We ran r²SCAN+rVV10 on the reaction Br* + H* → HBr(g) (recombinative desorption) at facing atoms of two dimer rows (Ge-Br and Ge-H) on 2×1-reconstructed Ge(001), otherwise H-terminated (surface cell area 2.56 nm²) (remark: this method missed its lab check on barriers; a spin crossing wasn't calculated) and found that its activation energy is 2.27 eV. When the etch step (*Si)2(*SiCl)SiCl + ClF(g) → (*Si)2SiClF + *SiCl2 (ClF breaking the Si-Si dimer bond) on Si(100)-(2×1), with one Cl on each dimer atom (1.18 nm² cell) is calculated with rev-vdW-DF2//r²SCAN+rVV10 (remark: r2SCAN+rVV10 missed its lab check on barriers; a lower path may exist; for an etchant aimed at that atom, though a free one may go elsewhere), the ΔE‡ relative to the adsorbed reactants is 0.52 eV, the saddle-point energy relative to the separated-reactant asymptote is 0.30 eV and the overall energy barrier (largest rise from any state to a later one) is 0.52 eV. When the etch step F2(g) → F (on a further Ge) + F (on a further Si), with the surface's Ge-Si parted (the first reaction of F2 near the Si-Ge back bond of (*Ge)SiF3; once the site has reacted with 2 F2) on F-terminated Si0.5Ge0.5(100)-(2×1) surface with one F per dimer atom (near the site: one Ge atom starts bonded to Si at 2.36, Ge at 2.43, Ge at 2.44, Ge at 2.45 Å, 1.22 nm² cell) is calculated with HSE06-D3(BJ)//r²SCAN+rVV10 (remark: r2SCAN+rVV10 missed its lab check on barriers; another bond may react more easily; one random arrangement of the alloy; the saddle may be that of another motion), the intrinsic barrier from the adsorbed state is 0.11 eV, the saddle-point energy relative to the separated reactants is 0.06 eV, the backward reaction barrier is 7.42 eV and the overall barrier (largest rise from any state to a later one) is 0.11 eV. When the reaction O-VO(OiPr)2* + H2O → O-V(OH)2(OiPr)2* (addition across a double bond; following O-H* + VO(OiPr)3 → O-VO(OiPr)2* + iPrOH; the grafted V is bonded to one O of the surface) on α-cristobalite SiO2(101) terminated by 4.9 non-geminal single silanol groups per nm² (surface cell area 1.63 nm²) is calculated with rev-vdW-DF2//r²SCAN+rVV10 (remark: not checked against measurements; a higher saddle may lie on the way), the forward reaction barrier from the adsorbed state is 1.05 eV, the ΔE_TS with reactants at infinite separation as reference is 0.37 eV and the backward reaction barrier is 0.13 eV. When the etch step (*N)2(*NH)SiF + HF(g) + NH3(g) → (*N)(*NH)SiF2 + *NH + NH3(g) (HF breaking the Si-N back bond (to *N), with NH3 as the proton's relay) on amorphous Si3N4 with F and NH surface densities of 4.3 and 4.3 nm⁻², respectively (reacting Si: initial d(Si-F) = 1.59 Å, d(Si-N) = 1.69, 1.80, 1.84 Å, 1.84 Å bond broken, 1.16 nm² supercell) is calculated with r²SCAN+rVV10 (remark: this method missed its lab check on barriers; its edge-sharing tetrahedra may be unusually reactive; one patch of a glass that a learned potential made; one site of one small amorphous model; the surface is metastable, as it has a lower form), the ΔE‡ relative to the adsorbed reactants is 0.36 eV, the saddle-point energy relative to the separated-reactant asymptote is -1.10 eV, the reverse barrier from the adsorbed products is 1.69 eV and the largest forward energy span between any two states of the reaction profile, including desorption is 0.50 eV. We ran r²SCAN+rVV10 on the reaction O-H* + PCl3 → O-PCl2* + HCl (first ligand exchange) on hydroxylated m-HfO2(-111) (2.3 terminal OH nm⁻², 2.3 bridging OH nm⁻²) (1.31 nm² surface cell) (remark: this method missed its lab check on barriers; the barrier may be largely the molecule's release from another site; the saddle covers only part of the step) and found that its barrier height ΔE‡ referenced to the adsorbed reactant state is 0.65 eV, its saddle-point energy relative to the reactant asymptote is -0.28 eV and its maximum rise in energy from any state to a later one on the full reaction and desorption profile is 1.09 eV.